Calculated properties

## Ti$_{3}$Re$_{8}$Al (P3m1, no. 156), (0001) biaxial strain, ε$_{∥}$ = +3%, ε$_{⊥}$ = 0
r2SCAN results
E$_{strained}$ − E$_{unstrained}$: 50.29 meV per atom
average of the two in-plane principal stresses (tension taken as positive): 15.80 GPa

## Ba$_{3}$SrNi$_{4}$O$_{8}$ (Imm2, no. 44), under uniaxial strain of +1% in the [001] direction
PBEsol results
E$_{strained}$ − E$_{unstrained}$: 0.517 meV per atom
tension-positive uniaxial stress: 1.307 GPa

## In5GaAs3Sb3 (Pmm2), -0.75% biaxial strain in the (100) plane
PBEsol results
E$_{strained}$ − E$_{unstrained}$: 1.045 meV per atom
average of the two in-plane principal stresses (tension taken as positive): -0.689 GPa

## Hg$_{3}$Zn$_{5}$S$_{6}$Te$_{2}$ (P3m1, no. 156), under uniaxial strain of -0.5% in the [0001] direction
MACE-MPA-0 (machine-learned potential) results
E$_{strained}$ − E$_{unstrained}$: 0.154 meV per atom
tension-positive uniaxial stress: -0.391 GPa